{"formula": "C21H14F2OS", "sg": "P21, No. 4", "xc": "r2SCAN+rVV10 shifted to the HSE06 gap", "direct absorption onset at α = 1 μm⁻¹ [eV]": 3.45, "calculated absorption onset energy minus bandgap [eV]": 0.07, "direct absorption onset at α = 10 μm⁻¹ [eV]": 3.56, "absorption coefficient at 589 nm from direct transitions [per μm]": 0.00, "ideal solar cell efficiency for a 0.5 μm thick absorber with direct absorption only [%]": 1.4}